DFT results

DFT (LDA) gives wz-AlN:Mg,Ta with 16.7% Mg and 8.33% Ta as percentages of all cation sites ((0001) film, εxx = εyy = 0%, single SQS cell (Al₃₆Mg₈Ta₄N₄₈)) (remark: not checked against measurements) an ε11^S (static, ⊥ c) of 8.86 and a clamped static relative permittivity along the c axis of 10.90.

DFT (PBEsol) predicts that wz-GaN:Mg,Zr with 12.5% Mg and 12.5% Zr as percentages of all cation sites (zero external stress, random alloy modelled by one Ga₃₆Mg₆Zr₆N₄₈ SQS) (remark: not checked against measurements) has an ε11^S (static, ⊥ c) of 11.04 and a clamped static relative permittivity along the c axis of 14.06.

r2SCAN+rVV10 predicts that wz-GaN:Sr,Ti with 8.33% Sr and 8.33% Ti as percentages of all cation sites (zero external stress, random alloy modelled by one Ga₄₀Sr₄Ti₄N₄₈ SQS) (remark: not checked against measurements) has an ε11^S (static, ⊥ c) of 11.10 and a clamped static relative permittivity along the c axis of 13.18.

DFT (LDA) gives wurtzite AlN in which Ca replaces 6.25% of the cations and 2.08% of the N sites are left vacant for charge compensation (zero external stress, random alloy modelled by one Al₄₅Ca₃N₄₇ SQS) an ε11^S (static, ⊥ c) of 8.72 and a clamped static relative permittivity along the c axis of 11.44.

r2SCAN+rVV10 gives wurtzite Al₀.₆₇Sc₀.₃₃N co-doped with Mg on 2.08% of cation sites and O on 2.08% of anion sites (zero external stress, random alloy modelled by one Al₃₁Sc₁₆MgN₄₇O SQS) an ε11^S (static, ⊥ c) of 9.38 and a clamped static relative permittivity along the c axis of 13.07.

DFT (LDA) gives wurtzite Al0.67Sc0.33N with Ga on 8.33% of the cation sites ((0001) film at 0% biaxial strain, one quasi-random Al28Sc16Ga4N48 cell) (remark: not checked against measurements) an ε11^S (static, ⊥ c) of 9.95 and a clamped static relative permittivity along the c axis of 13.85.

r2SCAN+rVV10 gives wurtzite AlN with 8.33% Nd on the cation sublattice (zero external stress, random alloy modelled by one Al₄₄Nd₄N₄₈ SQS) an ε11^S (static, ⊥ c) of 8.92 and a clamped static relative permittivity along the c axis of 10.64.

DFT (r2SCAN) gives wurtzite AlN with Si on 6.25% of the cation sites and compensating vacancies on 2.08% of the cation sites ((0001) film at +1% biaxial strain, one quasi-random Al44Si3N48 cell) (remark: not checked against measurements) an ε11^S (static, ⊥ c) of 8.11 and a clamped static relative permittivity along the c axis of 9.52.

r2SCAN+rVV10 predicts that wz-AlN:Mg,Sn with 16.7% Mg and 16.7% Sn as percentages of all cation sites (zero external stress, random alloy modelled by one Al₃₂Mg₈Sn₈N₄₈ SQS) has an ε11^S (static, ⊥ c) of 8.69 and a clamped static relative permittivity along the c axis of 10.25.

DFT (r2SCAN) predicts that wurtzite Al₀.₇₅Sc₀.₂₅N with 4.17% Lu on the cation sublattice (zero external stress, random alloy modelled by one Al₃₄Sc₁₂Lu₂N₄₈ SQS) has an ε11^S (static, ⊥ c) of 9.29 and a clamped static relative permittivity along the c axis of 12.33.

DFT (PBEsol) predicts that wurtzite AlN with Ca on 16.7% of the cation sites and Si on 16.7% of the cation sites ((0001) film at +1% biaxial strain, one quasi-random Al32Ca8Si8N48 cell) (remark: not checked against measurements) has an ε11^S (static, ⊥ c) of 9.95 and a clamped static relative permittivity along the c axis of 11.50.

DFT (r2SCAN) predicts that wurtzite ZnO with Mg on 41.7% of the cation sites (stress-free, one quasi-random Zn28Mg20O48 cell) (remark: not checked against measurements) has an ε11^S (static, ⊥ c) of 7.05 and a clamped static relative permittivity along the c axis of 8.05.

DFT (LDA) gives wurtzite GaN with Ca on 8.33% of the cation sites and Ge on 8.33% of the cation sites (stress-free, one quasi-random Ga40Ca4Ge4N48 cell) (remark: not checked against measurements) an ε11^S (static, ⊥ c) of 10.29 and a clamped static relative permittivity along the c axis of 11.34.

DFT (PBEsol) gives wurtzite GaN with Mg on 8.33% of the cation sites and Nb on 4.17% of the cation sites (stress-free, one quasi-random Ga42Mg4Nb2N48 cell) (remark: not checked against measurements) an ε11^S (static, ⊥ c) of 10.61 and a clamped static relative permittivity along the c axis of 11.93.

r2SCAN+rVV10 gives w-AlN with 12.5% Ge and 4.17% compensating vacancies on the cation sublattice (zero external stress, random alloy modelled by one Al₄₀Ge₆N₄₈ SQS) an ε11^S (static, ⊥ c) of 8.13 and a clamped static relative permittivity along the c axis of 9.67.

r2SCAN+rVV10 gives wz-AlN:Zn,Si with 16.7% Zn and 16.7% Si as percentages of all cation sites ((0001) film, εxx = εyy = +3%, single SQS cell (Al₃₂Zn₈Si₈N₄₈)) (remark: not checked against measurements) an ε11^S (static, ⊥ c) of 9.37 and a clamped static relative permittivity along the c axis of 10.20.